Simulation summary

| Crystal | Symmetry | Case | Functional | Remark | Result | expt. |
|---|---|---|---|---|---|---|
| RhPd (10-11) surface | #166 | 7.0 Å slab | GGA-PBEsol | - | mean distance to the closest neighbouring atom 2.617 Å; vertical distance between the film's topmost and bottommost nuclei 6.294 Å; minimum interatomic distance 2.571 Å | - |
| Mg5ZnO6 | C2/m | neutral O vacancy (next to 5 Mg and 1 Zn), 36-atom cell, from the pure elements | SevenNet-0+D3(BJ) (machine-learned potential) | - | ΔE_f 6.8 eV | - |
| Mn2CoNiP2 | #11 | - | PET-OMat-S (machine-learned potential) | - | polycrystalline shear modulus in the Voigt-Reuss-Hill approximation 88.65 GPa; VRH Young's modulus 227.6 GPa | - |
| Bi2SbAsSeTe5 | #6 | freestanding sheet, 2-layer | HSE06@PBE | - | calculated band-gap energy 0.6 eV | - |
| InGaS2 | - | sheet | HSE06 hybrid DFT | - | ionization potential (IP) 6.9 eV | - |
| SrIn2Al2 | Imm2 | (100) surface, 4.7 Å film | r²SCAN+rVV10 | - | calculated band-gap energy 0.0 eV | - |
| BST 50/50 (BaSrTi2O6) | #225 | - | r2SCAN meta-GGA | - | polycrystalline shear modulus in the Voigt-Reuss-Hill approximation 120.6 GPa; VRH Young's modulus 297.2 GPa; Poisson's ratio (Hill) 0.232; longitudinal acoustic velocity (polycrystalline average) 7.854 km/s; speed of sound (shear waves, polycrystal) 4.639 km/s; Debye temperature from elastic constants 662.1 K | - |
| B1 cadmium(II) oxide (001) surface | - | 7.2 Å slab | GGA-PBE | - | calculated band-gap energy 0.0 eV | bulk CdO (rocksalt, Fm-3m): band gap = 0.84 eV (300 K, indirect) |
| ScInAl2N4 (11-20) surface | #156 | 5.0 Å slab | r²SCAN+D3(BJ) | - | surface energy 2.0 J/m2 | - |
| SnGe | F-43m | (110) surface, 4.3 Å film, hydrogen-capped | HSE06 hybrid DFT | - | ionization potential (IP) 5.3 eV | - |
| ordered Si0.5Ge0.5 | #62 | - | GGA-PBE | - | atomic volume 22 Å³/atom | - |
| MnAlGe | - | (100) film, about 8 Å thick, with Fe for the outermost Mn | RPBE | - | total magnetic moment per atom 0.7 μB per atom | - |
| Ti3Nb | I4/mmm | (100) surface, 8.0 Å film | GGA-PBEsol | - | vacuum work function 4.1 eV | - |
| BC31 | - | freestanding sheet | r2SCAN meta-GGA | doubtful | largest atomic spin magnetic moment 0.037 Bohr magnetons | - |
| lithium indate (LiInO2) | #166 | N substituting for O (N(O)), on 1 of 14 sublattice sites | HSE06@PBE | - | calculated HOMO-LUMO gap 1.792 eV; total magnetic moment per cell 1 Bohr magnetons; largest atomic spin magnetic moment 0.245 Bohr magnetons | - |
| HfZrGe2O8 | #82 | neutral O-site vacancy (V(O)) (site 1 of 2), 24-atom supercell, elemental reference states | GGA-PBE | - | ΔE_f 3.8 eV | - |